Pt$_3$InB (R-3m) was studied in r2SCAN meta-GGA, where its unscreened Drude ħω_p equals 5.33 eV, its unscreened plasma energy (minimum over polarisation directions) equals 4.33 eV, its plasmonic quality factor −ε$_1$/ε$_2$ at 633 nm equals 0.07, its solar absorptance at zero transmittance equals 39 %, its T$_{lum}$ (film thickness 10 nm) equals 26 % and its width of the hyperbolic region equals 0.00 eV.